First-principles data

* PtMgBaGe2 (I-4m2, no. 119): WC electronic DOS in a window of about ±0.2 eV centered on the Fermi energy 0.406 states/eV per atom
* HgZr2Mg2 (I4/mmm, no. 139): PBEsol formation energy per atom -0.1 eV atom⁻¹
* chalcopyrite ZnGeSb2 (I-42d, no. 122): HISS calculated energy gap 0.9 eV
* Ru2Nb (Immm, no. 71): AM05 V/N 15 Å^3/atom
* Sn3TeSe5 (R3), +1.5% biaxial strain in the (0001) plane, other dimensions held: DD-r²SCANH calculated smallest direct gap 1.192 eV
* SnGeSTe (R3m, no. 160): MACE-MPA-0 (machine-learned potential) bulk modulus B 35 GPa
* sodium nickel dioxide (NaNiO2) (P21/c, no. 14), +4.5% shear strain between [100] and [010]: PBEsol+DMFT largest long-lived d-shell local moment in the paramagnetic state 0.998 μB, maximum equal-time d-shell moment 1.370 μB
* GaAgZr (C2/m, no. 12): r²SCAN V/N 18 Å^3/atom
* GaRbF3 (P-1, no. 2): SCAN (remark: doubtful: it includes the strain energy of another functional's geometry) formation energy per atom -2.8 eV atom⁻¹
* BeCs4Sb2 (R-3m, no. 166), on the lattice of Cs4BeAs2: HSE06 calculated energy gap 2.0 eV
* Al2ZnSe3Te (P1, no. 1): PBEsol (remark: doubtful) directional harmonic mean hole mass ⟨1/mh*⟩⁻¹ 0.360 m_0
* Ag5Co (Cmmm, no. 65): LDA (remark: not the ground state; doubtful: it includes the strain energy of another functional's geometry) formation energy per atom 0.3 eV atom⁻¹
* Zn2MgSSe2 (Cmc21, no. 36): PBEsol directional harmonic mean hole mass ⟨1/mh*⟩⁻¹ 0.394 m_0, Hill shear modulus 23.36 GPa, E_VRH 62.28 GPa, highest zone-center phonon frequency of the computed cell 336.7 cm^-1, Poisson's ratio (Hill) 0.333, speed of sound (longitudinal, polycrystalline) 4.685 km/s
* Y2AsTe (R3m, no. 160): r²SCAN bulk resistivity at room temperature 48 uOhm cm
* MoW2TaP4 (P3m1, no. 156): LDA (VWN) electronic DOS in a window of about ±0.2 eV centered on the Fermi energy 0.442 states/eV per atom
* Cu5Ti (Cmmm, no. 65): PBEsol bulk modulus B 159 GPa
* RuIrLa4Ca4 (I4/mmm, no. 139): HSE06 (remark: doubtful: the cell and its end members may not have kept one structure) mixing enthalpy with respect to P4/mmm Ca2La2Ru and P4/mmm Ca2La2Ir 5.169 meV per atom
* HfTiN (P3m1): MS2 electronic DOS in a window of about ±0.2 eV centered on the Fermi energy 0.894 states/eV per atom, Fermi velocity averaged over the Fermi surface 2.550 10⁵ m/s
* Sc3LaS4 (Pm-3m, no. 221), -0.75% biaxial strain in the (001) plane: r²SCAN minimum optical phonon frequency ω_min at the Γ point (imaginary modes negative) 93.66 cm^-1
* PdCuZn2 (Fm-3m): GAM formation energy per atom -0.3 eV atom⁻¹
* Ir6WZr (P4/mmm, no. 123): r²SCAN electronic DOS in a window of about ±0.2 eV centered on the Fermi energy 0.344 states/eV per atom
* GaAu2BaGe (I-4m2, no. 119), -2.25% biaxial strain in the (110) plane: HSE06 electronic DOS in a window of about ±0.2 eV centered on the Fermi energy 0.372 states/eV per atom, energy difference ΔE with respect to the unstrained lattice 4.019 meV per atom, average in-plane stress (tensile positive) -1.380 GPa
* LiTeF6 (Fm-3m): PBEsol Poisson's ratio (Hill) 0.307, speed of sound (longitudinal, polycrystalline) 3.798 km/s, transverse sound velocity vt of the polycrystalline aggregate 2.003 km/s, θD from elastic constants 264.7 K
* HfCo2Si2 (Fmmm, no. 69): HISS calculated energy gap 0.0 eV
* Sn6Ga2Mn (P-62m, no. 189): r²SCAN (remark: not the ground state) formation energy per atom 0.2 eV atom⁻¹
* ordered SrSe0.25Te0.75 (Cmmm, no. 65), on the lattice of Ca4SeTe3: HSE06 calculated smallest direct gap 2.051 eV
* CdLiKO2 (P3m1, no. 156): vdW-DF-cx calculated energy gap 1.3 eV
* CoLaH6 (R-3m, no. 166): GAM formation energy per atom -0.1 eV atom⁻¹
* lithium zinc arsenide (LiZnAs) (R-3m, no. 166): r²SCAN+rVV10 V/N 20 Å^3/atom
* magnesium dioxide (MgO2) (Pnnm, no. 58): r²SCAN V/N 10 Å^3/atom
* ordered CsCl0.25Br0.75 (Pm-3m, no. 221), on the lattice of Fr4ClBr3: DD-r²SCANH calculated energy gap 7.5 eV
* ordered Mg0.2Zn0.8O (C2/m, no. 12): PBEsol static εr 22